Formula & Space group & Functional & Lightness (L*) & Color coordinate a* & CIELAB b* & C* (CIELAB color) \\
\hline
Ti3NiSi3 & #12 & r2SCAN & 75 & 2 & 1 & 2 \\